Computed values

| crystal | space group | theory | remark | enthalpy of mixing ΔH_mix from the Pmm2 end members Ti3TaCo4Si4 and Nb3TaCo4Si4 [meV per atom] |
|---|---|---|---|---|
| Co4TaNbTi2Si4 | Pmm2 | HSE06 | doubtful: the cell and its end members may not have kept one structure | 75.07 |